DFT results

When HfNbO4 in I41/a is calculated with GGA-PBE (remark: doubtful), the electronic DOS in a window of about ±0.4 eV centered on the Fermi energy is 0.623 states/eV per atom.

When tetragonal Ba2TiTaO6 in P4/mmm (-0.5% biaxial strain in the (001) plane) is calculated with MACE-MPA-0 (machine-learned potential), the average volume per atom is 13.7 Å³/atom.

When trigonal Ga3PAs2 in P3m1 is calculated with DFT-LDA, the mass per unit volume is 5.081 g/cm³, the average nearest-neighbor distance ⟨dNN⟩ is 2.384 Å, the lattice parameter along the a axis is 3.916 Å, the lattice constant c is 19.19 Å and the average nearest-neighbor distance at the 4-coordinate Ga site is 2.399 Å.

We ran GGA-PBE on monoclinic Tl2Na3Ag3Se4 in Cm and found that its heat of formation is -0.51 eV atom⁻¹.